CH<sub>4</sub> on the fully Si–F terminated Si(111) surface, adsorbed as the whole molecule, 0.87 per square nanometre | r2SCAN+rVV10 (remark: an idealized termination) | shortest nonbonded distance from adsorbate H to surface F 2.90 Å | largest change in C-H bond length on adsorption 0.001 Å